PET-OMat-S (machine-learned potential) gives the neutral Ni(i) defect in Zr3Ti4NiSi8 (zirconium titanium nickel silicide) [Pm] (32-atom supercell, referenced to the pure elements) an E_form of -0.23 eV.

r2SCAN+D3(BJ)-ATM predicts that the neutral O(i) defect in SrCuO6I [P312] (27-atom supercell, referenced to the pure elements) has an E_form of 1.52 eV.

r2SCAN meta-GGA gives the neutral Sc(i) defect in Sc2Rh5P2 (scandium rhodium phosphide) [P4/mmm] (36-atom supercell, referenced to the pure elements) (remark: doubtful) an E_form of 3.62 eV.

DFT-LDA gives the neutral Sb(As) defect (site 4 of 5) in In3Al4As5Sb2 [Cm] (42-atom supercell, referenced to the pure elements) (remark: doubtful: it includes the strain energy of another functional's geometry) an E_form of 0.31 eV.

r2SCAN meta-GGA gives the neutral V(Zn) defect in Ba-Sr-Ag-Zn compound BaSrAg2Zn2 [P-3m1] (24-atom supercell, referenced to the pure elements) an E_form of 0.50 eV.

r2SCAN meta-GGA gives a neutral As vacancy (site 2 of 2) in In2Al2NAs3 [Amm2] (32-atom cell, from the pure elements) an E_form of 1.27 eV.

DFT-LDA predicts that the neutral V(Zr) defect in Sc2ZrAlC (scandium zirconium aluminum carbide) [P4/mmm] (30-atom supercell, referenced to the pure elements) (remark: doubtful: it includes the strain energy of another functional's geometry) has an E_form of 3.90 eV.

DFT (PBEsol) gives the neutral V(Li) defect in LiMgN (lithium magnesium nitride) [F-43m] (48-atom supercell, referenced to the pure elements) an E_form of 1.99 eV.

OFR2 gives a neutral Au-on-Ga antisite (site 1 of 2) in Sc4AuGa3 [P4/mmm] (32-atom cell, from the pure elements) (remark: doubtful: it includes the strain energy of another functional's geometry) an E_form of -0.52 eV.

r2SCAN meta-GGA gives the neutral V(In) defect in Sr-La-Au-In compound SrLaAuIn [F-43m] (32-atom supercell, referenced to the pure elements) an E_form of 0.88 eV.

HSE06 hybrid DFT gives a neutral N-on-C antisite in Ti5Al2CN2 [R-3m] (40-atom cell, from the pure elements) (remark: doubtful: it includes the strain energy of another functional's geometry) an E_form of -1.84 eV.

HSE06 hybrid DFT gives the neutral V(Fe) defect (next to 2 Fe, 6 Ni and 4 Pt) in Fe-Pt-Ni compound Fe4Pt3Ni5 [Pm] (24-atom supercell, referenced to the pure elements) (remark: doubtful: it includes the strain energy of another functional's geometry) an E_form of 1.59 eV.

r2SCAN meta-GGA gives the neutral V(Al) defect (next to 2 As and 2 Sb) in Ga2Al2AsSb3 [P1] (32-atom supercell, referenced to the pure elements) (remark: doubtful) an E_form of 3.11 eV.

DFT (PBEsol) predicts that the neutral Pd(Zn) defect (8-fold site) in Hf-Pd-Zn compound HfPdZn4 [P4/mmm] (24-atom supercell, referenced to the pure elements) has an E_form of -0.37 eV.

PET-OMat-S (machine-learned potential) gives a neutral Co vacancy (site 2 of 2) in NbW2MoCo8 [P-4m2] (24-atom cell, from the pure elements) an E_form of 1.41 eV.

r2SCAN+SOC predicts that a neutral C interstitial in SrAu2Ga2 [P4/nmm] (30-atom cell, from the pure elements) (remark: doubtful: it includes the strain energy of another functional's geometry) has an E_form of 2.66 eV.

PET-OMat-S (machine-learned potential) gives the neutral Sr(Ba) defect in Ba2SrNBi [P4/mmm] (30-atom supercell, referenced to the pure elements) an E_form of -0.18 eV.

HSE06 hybrid DFT predicts that the neutral V(Si) defect (site 6 of 8) in Ir3PtNi4Si8 (iridium platinum nickel silicide) [Pm] (32-atom supercell, referenced to the pure elements) (remark: doubtful: it includes the strain energy of another functional's geometry) has an E_form of 2.52 eV.

DFT (PBEsol) gives the neutral V(Pt) defect (site 2 of 3) in Ca2MgPt4Ge3 (calcium magnesium platinum germanide) [C222] (30-atom supercell, referenced to the pure elements) an E_form of 1.29 eV.

WC predicts that the neutral Te(i) defect in Cd4Hg2Se3Te3 [P3m1] (36-atom supercell, referenced to the pure elements) (remark: doubtful: it includes the strain energy of another functional's geometry) has an E_form of 1.54 eV.

PET-OMat-S (machine-learned potential) predicts that a neutral Mg-on-Mn antisite in Mg3MnN3 [P3] (42-atom cell, from the pure elements) has an E_form of 0.74 eV.

HSE06 hybrid DFT predicts that the neutral Ga(i) defect in Sr-Ag-In-Ga compound SrAg2InGa [Imm2] (25-atom supercell, referenced to the pure elements) (remark: doubtful: it includes the strain energy of another functional's geometry) has an E_form of 0.84 eV.

MS1 predicts that a neutral H interstitial in Li2MnTeO6 [C2] (30-atom cell, from the pure elements) (remark: doubtful: it includes the strain energy of another functional's geometry) has an E_form of 0.00 eV.

PET-OMAD-S (machine-learned potential) gives the neutral Zr(Hf) defect in HfZrAs2S2 [C2] (30-atom supercell, referenced to the pure elements) an E_form of -0.20 eV.